Calculated properties

Al2BNAsP (Cm)
functional: HSE06
enthalpy of mixing ΔH_mix from the Cm end members Al₂BNP₂ and Al₂BNAs₂: -4.884 meV/atom